* amorphous In-Zn oxide (In:Zn = 2:1), In atom (bonded to 5 O; 3.42 Å from the defect) at an O vacancy (charge +2; the missing O was bonded to 3 In; nearest metals In at 2.0 Å, In at 2.5 Å, In at 3.4 Å, In at 3.5 Å and In at 3.7 Å): r²SCAN (remark: not checked against measurements; a learned potential made the glass; without the cell's charged background, about 0.2 eV higher per unit of positive charge; with the core hole its sign may differ) initial-state In 1s binding-energy shift (relative to its element's mean in the defect-free film) -0.19 eV, initial-state In 1s binding-energy shift (relative to the same atom without the defect) -0.08 eV
* amorphous form of In2O3, In atom (bonded to 5 O and 1 H; to 6 O without the defect; 1.92 Å from the defect) at an O vacancy holding one H (charge +1; as H on metal; the missing O was bonded to 4 In; nearest metals In at 2.0 Å, In at 2.1 Å, In at 2.2 Å, In at 2.9 Å and In at 3.5 Å): r²SCAN (remark: not checked against measurements; a learned potential made the glass; without the cell's charged background, about 0.2 eV higher per unit of positive charge; with the core hole its sign may differ) initial-state In 1s binding-energy shift (relative to its element's mean in the defect-free film) 0.10 eV, initial-state In 1s binding-energy shift (relative to the same atom without the defect) 0.31 eV
* a-InGaZnO (In:Ga:Zn = 2:3:1), In atom (bonded to 6 O; 3.62 Å from the defect) at interstitial H (charge -1; as a hydroxyl; nearest metals Zn at 2.4 Å, In at 2.5 Å, In at 2.5 Å, Ga at 2.7 Å and Ga at 2.7 Å): r²SCAN (remark: not checked against measurements; a learned potential made the glass; metals trap two of the electrons, and in HSE06 such forms are almost never as stable as charge +1; without the cell's charged background, about 0.2 eV higher per unit of positive charge; with the core hole its sign may differ) initial-state In 1s binding-energy shift (relative to its element's mean in the defect-free film) -0.88 eV, initial-state In 1s binding-energy shift (relative to the same atom without the defect) -0.02 eV